Computed values

* the reaction CHOH* → COH* + H* on Mo(111): RPBE//rev-vdW-DF2 activation barrier from the adsorbed reactant 0.50 eV
* the reaction Zn(C2H5)2Cl* → Zn(C2H5)Cl* + C2H5* on Ru(0001): r²SCAN+rVV10//rev-vdW-DF2 (remark: the same calculation in rev-vdW-DF2 missed its lab check; a reactant or product has no intact minimum; further bonds break past the saddle) activation barrier from the adsorbed reactant 0.11 eV
* CH3CH2CH2C(a) → CH3CH2CHC(a) + H(a) on CoSi(100)-Co/Si: r²SCAN+rVV10//rev-vdW-DF2 (remark: the same calculation in rev-vdW-DF2 missed its lab check; the slab's lower magnetic state isn't used) activation barrier from the adsorbed reactant 0.75 eV
* CH3CH(CH3)N* → CH3C(CH3)N* + H* on the Si-terminated CoSi2(111) surface: rev-vdW-DF2 (remark: this method missed its lab check) activation barrier from the adsorbed reactant 0.48 eV
* reaction Ir(hfac)(CO)2* → Ir(hfac)(CO)* + CO* on Ir(111), hfac: hexafluoroacetylacetonate: r²SCAN+rVV10//rev-vdW-DF2 (remark: the same calculation in rev-vdW-DF2 missed its lab check) activation barrier from the adsorbed reactant 0.28 eV, energy of the transition state relative to the gas-phase reactant -3.34 eV
* transformation of the adsorbed C(CH)CCCHCH ring into CHCCHCHCC* at the Si-terminated IrSi(011) surface (axes chosen so that b < a < c): RPBE//rev-vdW-DF2 (remark: the barrier may be too low, as DFT didn't follow the whole path) activation barrier from the adsorbed reactant 1.78 eV
* surface reaction CH3NCH(O)O_ads → CH3NCHO_ads + O_ads on single-crystal Cu(111): RPBE//rev-vdW-DF2 activation barrier from the adsorbed reactant 0.12 eV
* the reaction CH3CH* → CH3* + CH* on Si-terminated HfSi(210) (axes b < c < a): RPBE//rev-vdW-DF2 activation barrier from the adsorbed reactant 1.50 eV
* the reaction SiClN(C(CH3)(NCH(CH3)2))(CH(CH3)2)* → SiN(C(CH3)(NCH(CH3)2))(CH(CH3)2)* + Cl* on Ni-terminated δ-Ni2Si(100) (axes b < a < c): rev-vdW-DF2 (remark: this method missed its lab check) activation barrier from the adsorbed reactant 0.27 eV
* NH2NH* → NH2* + NH* on the Mo/N-terminated β-Mo2N(001) surface: rev-vdW-DF2 (remark: this method missed its lab check) activation barrier from the adsorbed reactant 0.58 eV
* the reaction HF* → F* + H* on Si-terminated tetragonal MoSi2(112) precovered with 14.5 F per nm², 1.24 nm² cell: RPBE//rev-vdW-DF2 (remark: the surface itself rearranges; an adsorbed state may be short-lived; the layer has a lower arrangement that the search missed; the layer rearranges into a higher form than its reference, and a lower one may exist; may include a further rebuilding of the surface) activation barrier from the adsorbed reactant 1.16 eV
* the reaction Ta(N(CH3)2)2(NH)* → Ta(N(CH3)2)(NH)* + N(CH3)2* on N-terminated ε-TaN(10-11): r²SCAN+rVV10//rev-vdW-DF2 (remark: the same calculation in rev-vdW-DF2 missed its lab check) activation barrier from the adsorbed reactant 1.27 eV
* the reaction Cu(cod)* → Cu(cyclo[CH2CH2CHCHCH2CHCHCH])* + H* on Al-terminated θ-CuAl2(001), cod: 1,5-cyclooctadiene: r²SCAN+rVV10//rev-vdW-DF2 (remark: the same calculation in rev-vdW-DF2 missed its lab check; the barrier may be too low, as DFT didn't follow the whole path) activation barrier from the adsorbed reactant 1.54 eV
* SiBrCl* → SiBr* + Cl* on the Si-terminated TaSi2(10-12) surface: optB88-vdW//rev-vdW-DF2 (remark: the same calculation in rev-vdW-DF2 missed its lab check; the saddle is mainly another motion than the bond's breaking) activation barrier from the adsorbed reactant 0.31 eV
* the reaction CH2N* → HCN* + H* on Si-terminated Mo5Si3(110): optB88-vdW//rev-vdW-DF2 (remark: the same calculation in rev-vdW-DF2 missed its lab check; the barrier may be too low, as DFT didn't follow the whole path) activation barrier from the adsorbed reactant 1.18 eV
* cleavage of adsorbed SiH3OCH(CH2N(CH3)2)(CH3) into surface-bound 1-dimethylamino-2-propoxide and SiH3 on the silicon-terminated (111) face of NiSi2, dmap: 1-dimethylamino-2-propoxide: RPBE//rev-vdW-DF2 (remark: it probably has a faster way to split; the reactant is unbound in this method, so this means little) activation barrier from the adsorbed reactant 0.75 eV
* COOH(a) → CO2(a) + H(a) on CoAl(110)-Al/Co: r²SCAN+rVV10//rev-vdW-DF2 (remark: the same calculation in rev-vdW-DF2 missed its lab check; the slab's lower magnetic state isn't used) activation barrier from the adsorbed reactant 1.36 eV
* surface reaction CH3CH2OH_ads → CH2CH2OH_ads + H_ads on single-crystal Co(0001): RPBE//rev-vdW-DF2 activation barrier from the adsorbed reactant 1.18 eV, energy of the transition state relative to the gas-phase reactant 1.24 eV
* the reaction CH4* → CH3* + H* on Si-terminated C49-TiSi2(021) (axes a < c < b): optB88-vdW//rev-vdW-DF2 (remark: the same calculation in rev-vdW-DF2 missed its lab check; the barrier may be too low, as DFT didn't follow the whole path) activation barrier from the adsorbed reactant 1.49 eV, energy of the transition state relative to the gas-phase reactant 1.33 eV
* *RuCl(CO) → *RuCl + *CO on the Al-terminated (100) facet of RuAl: RPBE//rev-vdW-DF2 activation barrier from the adsorbed reactant 1.66 eV
* reaction CH3C(CH2)CH2* → tmm* + H* on Si-terminated tetragonal WSi2(112), tmm: trimethylenemethane: rev-vdW-DF2 (remark: this method missed its lab check) activation barrier from the adsorbed reactant 1.02 eV
* surface reaction CHOH_ads → HCO_ads + H_ads on single-crystal W(110): RPBE//rev-vdW-DF2 activation barrier from the adsorbed reactant 0.62 eV
* CH3NCCH2* decomposition to CH3NC* + CH2* on an Si-terminated MnP-type RhSi(011) slab with axes labelled so that b < a < c: RPBE//rev-vdW-DF2 activation barrier from the adsorbed reactant 1.40 eV, energy of the transition state relative to the gas-phase reactant 0.16 eV
* scission of surface-bound CNC into surface-bound CN and a carbon adatom on Ni(111): rev-vdW-DF2 (remark: this method missed its lab check) activation barrier from the adsorbed reactant 0.62 eV
* the reaction cyclo[C(CCHO)CCHCHCH]* → cyclo[C(CCH)CCHCHCH]* + O* on Rh(211): rev-vdW-DF2 (remark: this method missed its lab check) activation barrier from the adsorbed reactant 1.32 eV
* formation of cyclo[CH(SiH)CHCHCHCH]* and H* from cyclo[CH(SiH2)CHCHCHCH]* on the Si termination of PtSi(011) (lattice constants b < a < c): rev-vdW-DF2 (remark: this method missed its lab check; the barrier may be too low, as DFT didn't follow the whole path) activation barrier from the adsorbed reactant 0.75 eV
* reaction Ir(Me-amd)(CO)* → Ir(CO)* + Me-amd* on Al/Ir-terminated IrAl(110), Me-amd: N,N'-dimethylacetamidinate: rev-vdW-DF2 (remark: this method missed its lab check) activation barrier from the adsorbed reactant 0.50 eV
* C2H5(a) → C2H4(a) + H(a) on RhAl(110)-Al/Rh: optB88-vdW//rev-vdW-DF2 (remark: the same calculation in rev-vdW-DF2 missed its lab check) activation barrier from the adsorbed reactant 0.60 eV
* CH3C(O)CC(CH3)O_ads → CH3CCC(CH3)O_ads + O_ads step on the Ru/Si-terminated surface of CsCl-type RuSi(110): rev-vdW-DF2 (remark: this method missed its lab check) activation barrier from the adsorbed reactant 1.03 eV